r2SCAN+rVV10 run on non-crystalline Y2O3, one Ar atom, diffusion bottleneck in a single cell, its center 1.69 Å from the closest atom of the guest-free glass, closest contact d(Ar–O) = 2.68 Å (remark: not checked against measurements; a learned potential made the glass; bonds of the glass change; what the saddle joins is unconfirmed; a lower path may be missing; the top is approximate, as no saddle converged) finished: permeation activation energy E_P (maximum along the most favorable pathway through the glass, measured from the free gas) = 3.88 eV, diffusion activation energy E_D (maximum along the most favourable pathway through the glass, measured from the most stable site) = 3.35 eV, ΔE_ZPE for the barrier to permeation = 0.03 eV
PBEsol on rescaled r2SCAN geometries run on CuAl2 (space group I4/mcm), free-standing 1.12 nm thick (101) film, 18 atomic layers, both faces Al-terminated and cut 0.34 Å above the next Cu layer, with 4.3 Cl atoms/nm² adsorbed in an ordered layer on the top face, 300 K, current along [1-1-1] (remark: not checked against measurements; for the clean film: partly reconstructed from the ideal cut) finished: ballistic conductance relative to the clean film along the same crystal direction = 0.806
transition-state theory on r2SCAN+rVV10 run on β-Si3N4(0001) with 6.0 NH2 and 6.0 NH per nm², reaction N-H* + N-AlMe(OiPr)* → (N)2Al(OiPr)* + CH4 (later ligand exchange; following N-H* + AlMe2(OiPr) → N-AlMe(OiPr)* + CH4; the grafted Al is bonded to one N and two NH2 of the surface), 1.50 nm² cell (remark: this method missed its lab check on barriers; a higher saddle may lie on the way; other bonds change too) finished: log10 of the first-order rate constant for barrier crossing in 1/s at 100 °C = 0.6, log10 of the first-order rate constant for barrier crossing in 1/s at 200 °C = 3.3, log10 of the first-order rate constant for barrier crossing in 1/s at 300 °C = 5.0, log10 of the first-order rate constant for barrier crossing in 1/s at 400 °C = 6.2
RPBE//rev-vdW-DF2 run on CH3C adlayer on the Al/Ru-terminated RuAl(110) surface, surface cell area 1.01 nm² (remark: not checked against measurements; a forced packing, past saturation) finished: E_f per adsorbate at 11.8 nm⁻² (average, referenced to CH4(g) and H2(g)) = 3.40 eV
r2SCAN on r2SCAN+rVV10 geometries run on bare Si(111), with adatoms and rest atoms (2×2), reacted MoO2Cl2 (split into ClMoO2 (on Si) and Cl (on Si)), adsorption density 0.65 nm⁻² (remark: the real surface's full reconstruction is left out; other products may be lower) finished: E_vac(with adsorbate) − E_vac(without adsorbate) = 0.22 eV
r²SCAN run on interstitial lithium near the interface between amorphous Al2O3 and the underlying amorphous InGa3Zn2O8, 0.6 Å into the amorphous Al2O3 from interface 2, bonded to 1 Al + 5 O at charge +1 (remark: one site in one model; shallow levels aren't counted) finished: Fermi-level-independent charge state in the band gap of amorphous InGa3Zn2O8 = 1 e
HSE06 run on 4H-SiC, point defect Au_Si, 4H polytype, charge -1, spin 1, on the hexagonal site of Si, about Cs symmetry, nucleus: Au with 4 C at 2.13 to 2.14 Å, part of the defect and with the most spin (remark: transition-metal guests' couplings missed their lab check; the ground state is unsure; the orbital term is left out, and may be large) finished: ¹⁹⁷Au isotropic hyperfine coupling constant = -68.2 MHz, gold-197 anisotropic hf parameter b (A∥ = a + 2b) = -11.3 MHz
HSE06 on r2SCAN geometries run on amorphous Ga-Zn mixed oxide with a molar Ga-to-Zn ratio of 5:1, Ga atom (bonded to 4 O; 3.72 Å from the defect) at an O vacancy (charge 0; the missing O was bonded to 3 Ga; nearest metals Ga at 1.5 Å, Ga at 1.6 Å, Ga at 2.3 Å, Ga at 3.4 Å and Ga at 3.4 Å) (remark: such values missed their lab check; a learned potential made the glass) finished: ⁷¹Ga quadrupole coupling constant (C_Q) = 8.5 MHz
RPBE//rev-vdW-DF2 run on decomposition of surface-bound SiH3Cl to surface-bound SiH3 and Cl on Si-terminated IrSi(011) (b < a < c) bearing an Si precoverage of 7.6 per nm², surface cell area 1.57 nm² (remark: the surface itself rearranges) finished: reverse barrier height, E_b,rev, from products at infinite separation on the surface = 1.64 eV
rev-vdW-DF2 run on adsorbed CHOH on Mo(321) with preadsorbed C6H6 at 1.2 per nm², surface cell area 1.67 nm² (remark: this method missed its lab check on clean surfaces; the clean surface's cell may differ in width) finished: shift in adsorption energy vs. the clean surface (positive if weaker) = 0.05 eV
HSE06 ΔSCF on r2SCAN+rVV10 geometries run on hydroxylated α-Al2O3(0001) termination with 15.3 μ-OH/nm², C atom (in C10H14IrO4; bonded to 3 H and C; C-C 1.50 Å; one of 2 alike) of the adsorbed product of the step O-H* + Ir(acac)3 → O-Ir(acac)2* + Hacac, adsorption density 0.73 nm⁻² (remark: its lab check passed, but had no case like this; the product may have lower forms) finished: E_B(C 1s) (adsorbate-free surface E_vac = 0, calibrated to one experimental line) = 289.59 eV
PBEsol on HSE06 geometries run on GaN, nearest-neighbor Cd_Ga–P_N pair, charge 0, spin 1/2, about Cs symmetry, nucleus: P with 3 Ga at 2.22 to 2.23 Å and 1 Cd at 2.42 Å, part of the defect and with the most spin (remark: the isotropic part lacks core polarization; in a test radical the isotropic part was over 25% off the all-electron value) finished: A_iso(³¹P) = 112 MHz, dipolar ³¹P hyperfine coupling T (A∥ = A_iso + 2T) = 159 MHz
RPBE on r2SCAN geometries run on amorphous Ir45Ta55 with one Ir atom replaced by Y, site average (remark: not checked against measurements; a learned potential made the glass; only 2 sites gave a value) finished: formation energy of the substitutional atom, bulk Y and Ir references = 2.29 eV
r2SCAN+rVV10//rev-vdW-DF2 run on the reaction Al(N(CH3)2)3* + Ti(CH3)Cl3* → Al(N(CH3)2)3Cl* + Ti(CH3)Cl2* on Al-terminated Al3Ti(110) (remark: the same calculation in rev-vdW-DF2 missed its lab check) finished: activation barrier with respect to the separately adsorbed reactants = 1.47 eV
r2SCAN+rVV10 run on F-terminated Ge(100)-(2×1) (one F per dimer atom), etch step (*Ge)GeF3 + H2O(g) → *GeH + GeF3(OH)(g) (H2O breaking the last Ge-Ge back bond; once the site has reacted with 2 F2), 1.28 nm² surface cell finished: ZPE correction to the reactant adsorption energy = 0.09 eV
G0W0@ωB97X-D3(BJ)//ωB97X-D3(BJ) run on gaseous [GaF3]2, name: gallium trifluoride dimer finished: BE of occupied level 1 (levels counted from the highest, degeneracies grouped) = 15.4 eV